Crystal & Space group & Functional & Remark & ΔE relative to C2/m [meV/atom] \\
\hline
fluorite O$_{2}$Ti & Fm$\bar{3}$m & revTPSS & doubtful: it includes the strain energy of another functional's geometry & 205.1 \\